Compound	Case	Theory	Remark	(+4/+3) charge transition level above the VBM of amorphous InGaZnO4 [eV]
N on O's site with added F near the interface of amorphous SiO2 on amorphous InGaZnO4 (model 2)	3.5 Å into the amorphous InGaZnO4 from interface 1	HISS	one site in one model; one charge is only metastable; the glass itself may hold the carrier; includes a wider rearrangement of the stack; an unsure charge correction; the same calculation in HSE06 missed its lab check	3.71